{"formula": "Co8Cu", "sg": "I4/mmm", "case": "(001) surface, 3.5 Å film", "xc": "PBEsol+DMFT", "largest lasting magnetic moment of any d shell in the paramagnetic regime [Bohr magnetons]": 1.496, "largest instantaneous d-shell moment m_inst [Bohr magnetons]": 1.825, "quasiparticle mass renormalization": 5.878}
{"formula": "Dy1 Ge2 Ni2", "sg": "I4/mmm, tetragonal", "case": "point defect Si_Ge, with 25% silicon", "xc": "PBEsol+DMFT", "largest lasting magnetic moment of any d shell in the paramagnetic regime [Bohr magnetons]": 0.072, "largest instantaneous d-shell moment m_inst [Bohr magnetons]": 0.984}
{"formula": "Co8 Cr1 Fe3", "sg": "Cm, monoclinic", "xc": "PBEsol+DMFT", "largest lasting magnetic moment of any d shell in the paramagnetic regime [Bohr magnetons]": 1.085, "largest instantaneous d-shell moment m_inst [Bohr magnetons]": 2.107, "quasiparticle mass renormalization": 1.911}
{"formula": "Ag1 Ni1 Ti4", "sg": "P4/mmm, tetragonal", "xc": "PBEsol+DMFT", "largest lasting magnetic moment of any d shell in the paramagnetic regime [Bohr magnetons]": 0.117, "largest instantaneous d-shell moment m_inst [Bohr magnetons]": 1.682, "quasiparticle mass renormalization": 1.220}